formula; case; method; remark; result
substrate-free ZrO2 film 6 cation layers thick, cut parallel to the (010) plane of the monoclinic P21/c crystal; after adsorption of 2 HCl per 27 Å² on each of the two surfaces; r2SCAN+rVV10; not checked against measurements; "mean cation–anion bond length in cation layer 1 (numbered from the surface, average of the two faces) 2.214 angstrom; mean cation–anion bond length in cation layer 2 (numbered from the surface, average of the two faces) 2.148 angstrom; mean cation–anion bond length in cation layer 3 (numbered from the surface, average of the two faces) 2.144 angstrom"
freestanding (201)-oriented antipolar Pbca HfO2 thin film with a thickness of 3 cation layers; 10.0 x 5.2 x 5.0 Å reference cell for hkl, uncovered surfaces; r2SCAN+rVV10; "not checked against measurements; the film left that phase as it relaxed, and what it became depends on the search"; "mean cation–anion bond length in cation layer 1 (numbered from the surface, average of the two faces) 2.063 angstrom; mean cation–anion bond length in cation layer 2 (numbered from the surface, average of the two faces) 2.128 angstrom"
free-standing (100) slab of nonpolar orthorhombic (Pbcn) Hf0.5Zr0.5O2 with 6 cation layers; 4.9 x 5.7 x 5.2 Å reference cell for hkl, interleaved Hf and Zr planes, top and bottom surfaces each with 2 H2O adsorbed per 30 Å² cell; r2SCAN+rVV10; not checked against measurements; "mean cation–anion bond length in cation layer 1 (numbered from the surface, average of the two faces) 2.082 angstrom; mean cation–anion bond length in cation layer 2 (numbered from the surface, average of the two faces) 2.087 angstrom; mean cation–anion bond length in cation layer 3 (numbered from the surface, average of the two faces) 2.088 angstrom"